AgPtF$_{6}$ [P$\bar{1}$] by r2SCAN => site moments (Pt) 0.10 μB
Fr2KNiF6 [I4/mmm] by r2SCAN+U => site moments (Ni) 0.91 μB
Na$_{2}$CuHgF$_{6}$ [P2$_{1}$/c] by r2SCAN => site moments (Cu) 0.76 μB
Fr$_{2}$KGdI$_{6}$ [Fm$\bar{3}$m] by r2SCAN+rVV10 => site moments (Gd) 7.00 μB
CrSb$_{3}$(PO$_{4}$)$_{6}$ [R3] by r2SCAN+U => site moments (Cr) 2.43 μB
CaY(BO3)2 [R-3] by r2SCAN => site moments (O) 0.11 μB
TlAg$_{2}$Np$_{3}$S$_{8}$ [R3m] by r2SCAN+rVV10 => site moments (Np) 2.98 μB
VCoPt$_{2}$ [P4/mmm] by r2SCAN => site moments (V) 1.85 μB, site moments (Co) -1.81 μB, site moments (Pt) -0.15 μB
Co$_{4}$Rh [I4/m] by r2SCAN => site moments (Co) 2.12 μB, site moments (Rh) 0.91 μB
La2CoRu2 [Immm] by r2SCAN => site moments (La) -0.07 μB, site moments (Co) 2.05 μB, site moments (Ru) 0.60 μB
HfVB$_{4}$ [Immm] by r2SCAN => site moments (Hf) -0.03 μB, site moments (V) 0.70 μB
Mn$_{7}$CrO$_{16}$ [P2/m] by r2SCAN+U => site moments (Cr) 1.80 μB
Y$_{6}$MnAs$_{2}$ [P$\bar{6}$2m] by r2SCAN+rVV10 => site moments (Mn) -3.74 μB
Ti$_{5}$MoGa$_{2}$ [P$\bar{4}$m2] by r2SCAN => site moments (Mo) -0.05 μB
K3Tl3MnBr8 [R-3m] by r2SCAN+U+rVV10 => site moments (Mn) 4.60 μB
La$_{5}$CoGe$_{2}$ [Pbam] by r2SCAN => site moments (Co) -0.23 μB